Computed values

Formula & Case & Functional & Remark & log10 of the per-bond transition state theory rate in s⁻¹ at 80 °C with 1 M preformed etchant complex \\
\hline
HF-mediated scission, with H$_{3}$O⁺ present, of the Ge-Ge σ bond in Ge(OH)$_{3}$-GeH$_{3}$ in water (cluster model of germanium) & 3 further explicit waters, etchant at 1 mol/L, its parts already together, associative path & PBE0-D3(BJ)/SMD//B3LYP-D4 & this method missed its lab check; the change with temperature is unreliable; ωB97M-V's barriers for Ge and SiGe are far above those from measured etch rates & -14.6 \\